First-principles data

Sc<sub>2</sub>IrBiO<sub>8</sub> (space group Cmmm), point defect Bi<sub>Sc</sub><sup>×</sup>, simulation box of 24 atoms
functional: r²SCAN
remark: not the ground state
avg. 1NN radial relaxation around the defect (+ outward, − inward): 0.066 Å
displacement d<sub>max</sub> of the most displaced host atom: 0.119 Å

Bi<sub>3</sub>SbS<sub>2</sub>Te<sub>4</sub> (space group Pm), two-dimensional crystal, layer number N = 1
functional: r²SCAN+D3(BJ)
remark: doubtful
conduction band minimum below the vacuum level: 4.41 eV

tetragonal BaMoO<sub>4</sub>, point defect Ru<sub>Mo</sub>, 1-in-8 replacement
functional: GGA-PBEsol
net μ<sub>spin</sub> per cell: 2 Bohr magnetons
largest local magnetic moment (spin contribution): 0.861 Bohr magnetons

ordered Mg<sub>0.25</sub>Zn<sub>0.75</sub>O (space group Cmcm), point defect Cu<sub>Mg</sub>, 1-in-4 replacement
functional: r²SCAN
net μ<sub>spin</sub> per cell: 1 Bohr magnetons
largest local magnetic moment (spin contribution): 0.668 Bohr magnetons

BaFeO6I (space group P312)
functional: r²SCAN
remark: not the ground state
largest local magnetic moment (spin contribution): 4.054 Bohr magnetons

ScPtGe(001) (space group Pnma), film thickness 14.8 Å
functional: PET-OMat-S (machine-learned potential)
specific surface energy: 1.51 J/m^2

Mg<sub>3</sub>Cd<sub>3</sub>STe<sub>5</sub> (space group P3m1)
functional: optB88-vdW
calculated largest eigenvalue gap in the neighborhood of the Fermi level: 0.542 eV
calculated energy of the lowest unoccupied state relative to the highest occupied state: 0.542 eV

Sr<sub>3</sub>Au<sub>4</sub>Cu<sub>2</sub> (space group C2/m), point defect V<sub>Cu</sub><sup>×</sup>, pure-element reservoirs, 27-atom supercell
functional: r²SCAN+rVV10
defect formation energy: 0.12 eV